- amorphous InGaZnO4 of low density (4.75 g/cm³), In atom (neighbours O at 2.06, 2.09, 2.09, 2.14 and 2.29 Å; nearest metal Ga at 2.94 Å; 2.35 Å from the defect) at an O vacancy (charge +2; the missing O was bonded to 3 In; nearest metals In at 2.3 Å, In at 2.5 Å, In at 2.7 Å, Ga at 3.2 Å and Ga at 3.6 Å): LAK ΔSCF on r²SCAN geometries (remark: not checked against measurements; a learned potential made the glass; without the cell's charged background, about 0.2 eV higher per unit of positive charge) core-electron binding energy shift ΔCEBE of In 3d from the In mean in the defect-free film 0.53 eV